DFT results

compound, case, functional, remark, shortest distance from Ta to N [Å], mean change in the bond vectors far from the dopants [Å]
a free-standing (101) film of 6 cation layers cut from tetragonal (P42/nmc) Hf0.5Zr0.5O2, "indexed on a 3.6 × 3.6 × 5.2 Å cell, Hf and Zr in alternate planes, bare, doped with 1 Ta for Hf and 1 N for O per 45 Å² cell, dopants in the second cation layer", r2SCAN+rVV10, not checked against measurements; the doped film is only metastable, 2.02, 0.10